rev-vdW-DF2 gives Mo₄S₃Te₄Se [Pm, no. 6] a volume per atom of 22.0 Å³/atom.